Calculated properties

[PBEsol] Mn3Co4Pt in P4mm, neutral Pt vacancy, 32-atom cell (remark: doubtful): density of states within about 0.4 eV of the Fermi energy = 1.371 states/eV per atom, spin polarisation near the Fermi level = -13.83 %, net μ_spin per cell = 11.13 Bohr magnetons, highest spin magnetic moment among all atomic sites = 2.030 Bohr magnetons